First-principles data

r2SCAN+rVV10 run on a-SiBCN (8 at.% H, Si28B24N54C8H10 supercell), reaction B-N + HF → B-F + H-N of one molecule with one B-N bond, at one 1.46 Å bond picked as typical, with the attacked B bonded to 3 N, and the leaving N to 1 B and 2 Si at angles of 81° and 83° to the bond, before the molecule comes (remark: the glass is a bond-switching model) finished: Bader charge of the attacked B = 2.21 e, Bader charge of the leaving N = -2.30 e
r2SCAN with a full core hole run on In-Ga-Zn oxide (amorphous, 4:1:1 metal atomic ratio), O atom (neighbours Ga at 1.88 Å (which has 4 O), In at 2.10 Å (5 O), In at 2.11 Å (4 O); 2.62 Å from the defect) at an O vacancy (charge 0; the missing O was bonded to 4 In; nearest metals In at 1.7 Å, In at 1.9 Å, In at 2.4 Å, In at 2.7 Å and In at 3.5 Å), broadened by 1 eV, energy scale aligned to the experimental peak of ZnO (remark: not checked against measurements; a learned potential made the glass) finished: peak cross-section of the O K-edge absorption (1st of 2 peaks) = 1.03 Mb, peak cross-section of the O K-edge absorption (2nd of 2 peaks) = 0.38 Mb
transition-state theory on ωB97M-V//r2SCAN+rVV10 run on Si(100) (2×1) reconstructed surface with every dimer atom capped by one H, reaction SiH2I2 → SiH2I* + I* (opening one of the surface's Si-Si bonds), 1.18 nm² supercell, gas pressure 10 Pa (remark: r2SCAN+rVV10 missed its lab check on sticking probabilities; with estimated vibrations) finished: log10 of the net rate per site in s⁻¹, ignoring competing reactions (150 °C) = -19.4, log10 of the net rate per site in s⁻¹, ignoring competing reactions (250 °C) = -15.7, log10 of the net rate per site in s⁻¹, ignoring competing reactions (350 °C) = -13.2, log10 of the net rate per site in s⁻¹, ignoring competing reactions (450 °C) = -11.3
optB88-vdW//r2SCAN+rVV10 run on a-HfO2 with a surface OH coverage of 6.7 per nm², H2O adsorbed on a full inhibitor layer of butylamine (bound by BuNH2 + OH* → C4H10N* + H2O; 4.2 per nm²), slab cell with a surface area of 1.19 nm² (remark: r2SCAN+rVV10 missed its lab check on layers' densities and losses; one patch of a glass that a learned potential made) finished: molecular adsorption energy (negative if bound) = -0.79 eV